Calculated properties

At the r2SCAN level, Al in an interstitial position in tetragonal Ta4N5 (space group I4/m, tetragonal) shows an Al Bader charge of 2.53 e, a magnetic moment on the Al atom of 0.0 Bohr magnetons, a relaxation volume ΔV_rel of 3.8 Å^3 and a minimum Al-N distance of 2.03 Å.
At the HSE06-D3(BJ)//r²SCAN+rVV10 level, the reaction O-H* + MoOF4 → O-MoOF3* + HF at a full inhibitor layer of aniline (bound by aniline + OH* → C6H6N* + H2O; 4.5 per nm²), less one molecule per cell, on amorphous Al2O3 with 7.2 OH per nm² (1.11 nm² cell) (remark: not checked against measurements; one patch of a glass that a learned potential made; other bonds change too; the slab has a lower form) shows an overall energy change of reaction from isolated reactants to isolated products of -0.31 eV.
At the r²SCAN+rVV10 level, one Ni atom on free-standing graphene with a four-atom hole (one C and its three neighbours) (where it lands) shows a net Bader charge of Ni of 0.61 e and a shortest Ni-C distance of 1.77 Å.
According to r2SCAN, an O atom (bonded to 2 In and 1 Zn; 3.05 Å from the defect) at an O vacancy (charge +2; the missing O was bonded to 2 In, 1 Ga and 1 Zn; nearest metals In at 2.0 Å, Zn at 2.2 Å, Ga at 2.3 Å, In at 2.7 Å and Zn at 3.3 Å) in amorphous In-Ga-Zn-O (In:Ga:Zn = 1:3:6) (remark: not checked against measurements; a learned potential made the glass; includes a lasting rearrangement of the glass; without the cell's charged background, about 0.2 eV higher per unit of positive charge; with the core hole its sign may differ) has an initial-state O 1s core-level shift (CLS) from the mean O binding energy in the defect-free film of -0.41 eV and an initial-state O 1s core-level binding energy shift relative to the same atom in the defect-free structure of -0.07 eV.
According to ωB97M-V/C-PCM//B3LYP-D4, aqueous-phase scission of the aluminum–oxygen bond in AlF2(H2O)-OAl(OH)2(H2O) (a molecular model for Al2O3) by HCl (3 more waters included explicitly, 1 mol dm⁻³ etchant with its components already associated, metal first takes up the new ligand) (remark: this method missed its lab check; the metal has fewer neighbors than in many solids, so may react far more easily than its film; the metal may hold too few waters; ωB97M-V's barriers on metals are below measured ones; forms with a further bridge, which can be much lower, were left out) has a ΔG‡(25 °C, largest rise from reactants or any earlier minimum) of 42.8 kJ mol⁻¹ and a log10 of the Eyring rate constant per bond (s⁻¹) at 25 °C and 1 M preassociated etchant of 5.3.
At the r²SCAN + Boltzmann transport with a constant mean free path level, ZrCuSi2 (space group P4/nmm) (r2SCAN structure) (remark: this method missed its lab check) shows an ordinary Hall coefficient R_0 at 295 K in a weak field parallel to a (negative for electron-like carriers) of 6.57 ×10⁻¹⁰ m³/C, an ordinary weak-field Hall coefficient at 295 K with the field along the c axis (negative for electron-like carriers) of 1.60 ×10⁻¹⁰ m³/C and a directional mean of the ordinary Hall coefficient for ω_cτ ≪ 1 at 295 K (R_H < 0 for electrons) of 4.92 ×10⁻¹⁰ m³/C.
At the r²SCAN+rVV10 level, pyridine adsorbed on Cu2O(100) with 5.6 bridging OH per nm² (a model of copper's native oxide) (1.43 nm² cell) shows a closest approach of the molecule's N to any surface H atom of 1.78 Å and a net charge of the adsorbed molecule by Bader charge analysis of 0.03 e.
According to PBEsol, rs-AlN with 16.7 cation% Mg and 16.7 cation% Si (0 GPa, Al32Mg8Si8N48 quasirandom supercell, single configuration) (remark: not checked against measurements) has an a lattice parameter of 4.058 Å.
According to HSE06 on r²SCAN geometries, an O atom (neighbours Ga at 1.87 Å (which has 4 O), Ga at 2.01 Å (5 O), Ga at 2.09 Å (5 O), In at 2.34 Å (6 O); 2.43 Å from the defect) at interstitial H (charge -1; as H on metal; nearest metals Ga at 1.7 Å, In at 2.3 Å, Ga at 2.5 Å, In at 2.8 Å and In at 3.1 Å) in amorphous In-Ga mixed oxide with a molar In-to-Ga ratio of 1:5 (remark: such values missed their lab check; a learned potential made the glass; usually not the lowest form at this charge) has a ¹⁷O quadrupolar coupling constant C_Q of -2.38 MHz and an electric field gradient asymmetry parameter of 0.14.
According to LAK on r²SCAN geometries, an O atom (bonded to 2 In and 2 Ga; 2.91 Å from the defect) at interstitial H (charge +1; as a hydroxyl; nearest metals Ga at 2.5 Å, Ga at 2.6 Å, Ga at 2.6 Å, In at 2.8 Å and In at 2.9 Å) in amorphous In-Ga mixed oxide with a molar In-to-Ga ratio of 2:1 (remark: such values missed their lab check; a learned potential made the glass) has a ¹⁷O quadrupolar coupling constant C_Q of -2.22 MHz.
According to ωB97M-V//r²SCAN+rVV10 with a CCSD(T) cluster correction, the etch step (*O)2Si(OH)2 + HF(g) → (*O)SiF(OH)2 + *OH (HF breaking the Si-O back bond) on a-SiO2, surface OH number density = 4.1 per nm² (initial d(Si–O) = 1.60, 1.63, 1.64, 1.64 Å at one Si site, 1.45 nm² supercell) (remark: not checked against measurements; one patch of a glass that a learned potential made; one site of one small amorphous model; the surface is metastable, as it has a lower form) has an initial-state adsorption energy E_ads (negative values indicate binding) of -0.61 eV.
At the rev-vdW-DF2 level, a lone rhodium adatom on monolayer MoS2 (remark: the same calculation in r2SCAN+rVV10 missed its lab check on metal adatoms) shows an E_b of the adatom relative to the free atom (negative = bound) of -3.281 eV.
According to HSE06, O on N's site in a stack of amorphous Ta2O5 between TiN(001) electrodes (electrode site coordinated to 6 Ti, 4.2 Å in from interface 1, density per area 8.6×10¹³ cm⁻²) (remark: one site in one model; the oxide holds a little charge at the Fermi level; only its sign was checked against measurements) has a change in electron barrier height, ΔΦ_B,n (positive = higher EWF) of 0.04 eV.
At the rev-vdW-DF2//r²SCAN+rVV10 level, an inhibitor layer of aniline (bound by aniline → C6H6N* + H*) on bare amorphous HfO2 surface (supercell area of 1.19 nm²) (remark: r2SCAN+rVV10 missed its lab check on layers' densities and losses; one patch of a glass that a learned potential made) shows a saturation coverage θ_sat (filled until no sites remain or further molecules gain over 0.5 eV less than the first) of 1.7 molecules per nm².
At the r²SCAN+rVV10 + transition-state theory with a kT/h prefactor level, a Si dangling bond (backed by two N and one O) near the interface of Si2N2O on Si(001) (3.4 Å into the amorphous Si2N2O from interface 2, total charge 0, reaction: Si• + NH3 → Si-NH2 + H) (remark: one path at one site in one model; the bonds that change differ from those named; the released atom ends up bonded, not free; not checked against measurements) shows a log10 of the reverse-reaction rate per second with zero-point vibrational energy correction, 125 °C of -1.7 and a log10 of the reverse-reaction rate per second with zero-point vibrational energy correction, 400 °C of 4.5.
According to r²SCAN+rVV10, a free-standing ZrO2 slab (parent phase: polar orthorhombic Pca21, orientation: (100), cation layers: 4) (polar axis ∥ c, double-sided H2O adsorption at 2 per 26 Å² per face) (remark: not checked against measurements) has a CN_eff (cation layer 1 from the surface, two-face average) of 6.4 and a CN_eff (cation layer 2 from the surface, two-face average) of 6.6.
At the r2SCAN level, amorphous In-Al-Zn-O (In:Al:Zn = 1:1:1) (remark: a learned potential made the glass; not checked against measurements) shows a share of linked metal-oxygen polyhedra that share a corner of 82 %, a share of linked metal-oxygen polyhedra that share an edge of 18 % and a share of linked metal-oxygen polyhedra that share a face of 0 %.
At the HSE06 on r²SCAN+rVV10 geometries level, C_N at the 180° domain wall parallel to (21-30) in hexagonal wurtzite AlN (IDB*, kink density 1 per 2.5 cells, wall displacement via kink migration, charge -1, wall coverage one defect per 82 Å²) (remark: not checked against measurements; uncorrected for its images' field, which can attract the wall) shows an E_bind (defect–wall, positive when attractive) of 0.010 eV and an energy difference between the two domains (absolute value) of 0.000 eV.
At the PBE0-D3(BJ) on r²SCAN+rVV10 geometries level, the reaction Al-O + H2O → Al-OH + H-O of one molecule with one Al-O bond in Al2SiO5 glass (lowest among the bonds of this kind examined) (remark: barely checked against measurements; a learned potential made the glass; probably about 0.2 eV too low, to judge by coupled cluster on molecules; the search is unsure in glasses with a metal; a higher saddle may lie on the way) shows a TS energy (relative to the isolated molecule and bare glass) of -1.13 eV.
At the a collision-limit estimate on ωB97M(2)//PBE0-D3(BJ) level, the gas-phase reaction BCl3(NHMe2) → BCl3 + HNMe2 (remark: not checked against measurements) shows a log₁₀ of the upper-bound high-pressure-limit rate coefficient in s⁻¹ at 200 °C of 3.7, a log₁₀ of the upper-bound high-pressure-limit rate coefficient in s⁻¹ at 300 °C of 6.3 and a log₁₀ of the upper-bound high-pressure-limit rate coefficient in s⁻¹ at 400 °C of 8.2.
At the PBEsol on r²SCAN geometries level, Ru interstitial in a-Nb2O5 (q = +1, E_F = E_g/2 above the VBM, average of the lowest-energy sites of all cells) (remark: not checked against measurements; a learned potential made the glass; charge or spin leaves the guest in some cells) shows a solution energy referenced to bulk Ru of 0.86 eV and a solution energy relative to a free Ru atom of -6.91 eV.
According to r²SCAN+rVV10, the ligand transfer F* + GaCl3 → Cl* + GaFCl2, which hands Cl to the added Al atom (originally bonded to 5 F) on (01-12) face of α-AlF3 after addition of one AlF3 formula unit (cell area 1.92 nm²) has a change in zero-point energy from the adsorbed state to the transition state of -0.03 eV, a zero-point energy correction to the transition-state energy, relative to the separated reactants of 0.01 eV, a zero-point vibrational energy correction to the adsorption energy before reaction of 0.04 eV and a ZPE correction to the reaction energy (separated reactants → separated products) of -0.01 eV.
According to HSE06 on r²SCAN geometries, an O vacancy (charge +1; the missing O was bonded to 3 In; nearest metals In at 1.7 Å, In at 2.2 Å, In at 2.3 Å, In at 3.2 Å and In at 3.6 Å) in amorphous In-Ga-Zn-O (In:Ga:Zn = 10:1:1) (remark: not checked against measurements; a learned potential made the glass; this form is never the stable one in HSE06) has an rms width of the whole ESR spectrum from In, Ga and H hyperfine coupling of 370.3 mT, an rms EPR linewidth ΔB_rms (whole pattern, In, Ga and H hyperfine structure, top-contributing nucleus left out) of 26.4 mT and a spin participation number divided by the number of atoms in the cell (N ≈ 180) of 0.035.
According to r2SCAN, a Ga atom (bonded to 4 O; 3.53 Å from the defect) at an O vacancy (charge 0; the missing O was bonded to 3 In; nearest metals In at 1.9 Å, In at 1.9 Å, In at 2.0 Å, Ga at 3.5 Å and In at 3.8 Å) in amorphous In-Ga-Zn oxide (In:Ga:Zn = 3:1:1) (remark: such values missed their lab check; a learned potential made the glass) has a ⁷¹Ga quadrupolar coupling constant C_Q of -20.8 MHz and an electric field gradient asymmetry parameter of 0.33.